Computed values

We ran mTASK on B1 calcium oxide and found that its computed offset ΔEg of the smallest direct gap above the bandgap from the mTASK meta-GGA is 0.37 eV.
When YFe₄Co [P-6m2] is calculated with r²SCAN, the net magnetic moment μ is 1.9 μB/atom.
We ran HSE on CaThF₆ [Pmma] and found that its computed Eg^dir is 8.95 eV.
When RbB₂O₃F [P321] is calculated with r²SCAN, the K0 is 50 GPa.
We ran RPBE on RbBiTi₂O₆ [R3m] (compare: mixture) and found that its GGA-RPBE energy gap is 2.62 eV.
We ran GGA-PBE on NbMnAs [Pnma] and found that its G is 82 GPa and its E-modulus is 211 GPa.
We ran r²SCAN on MgBe(BH₄)₄ [P-4] and found that its computed energy band gap is 6.2 eV.
We ran r2SCAN+rVV10 on CoNiSn [P6₃/mmc] and found that its maximum local moment m_max is 1.64 μB, its volume magnetization μ0M is 0.00 T, its abs((N_↑ − N_↓)/(N_↑ + N_↓)) at EF is 0.0 % and its lowest energy among non-FM spin configurations, referenced to FM is -36 meV per magnetic atom.
We ran r2SCAN+rVV10 on CrVO(PO₄) [Imma] and found that its maximum local moment m_max is 2.48 μB, its volume magnetization μ0M is 0.00 T and its lowest energy among non-FM spin configurations, referenced to FM is -70.2 meV per magnetic atom.
We ran GGA-PBE on RhIrSi [Pnma] and found that its enthalpy of formation is -0.6 eV per atom.
When AgInTe₂ (silver indium telluride) [I-42d] is calculated with HSEsol, the computed energy band gap is 1.0 eV. When AgInTe2 (I-42d) is measured, the band gap is 1.0 eV (bulk).
We ran r²SCAN on Os₂VAl [Fm-3m] and found that its net magnetic moment μ is 0.0 μB/atom.
When V₃O₅ (trivanadium pentoxide) [Cmc2₁] is calculated with r2SCAN+U, the density is 4.33 g/cm^3 and the formation energy with respect to competing phases is 17 meV atom⁻¹. Measurements on V3O5 (P2/c) find a density of 4.73 g/cm³.
We ran HSE on Rb₂Pt [Fm-3m] and found that its volume is 42 A^3/atom.
When Mg₂MnH₇ [P4₂nm] (no spin) is calculated with r²SCAN, the enthalpy of formation is -0.2 eV per atom.
When IrVO4 [P-421m] is calculated with r2SCAN+rVV10, the density is 8.41 g/cm^3, the formation energy with respect to competing phases is 16 meV atom⁻¹, the E_coh is 5.81 eV per atom and the total density of states (TDOS) at EF is 0.13 per eV per atom.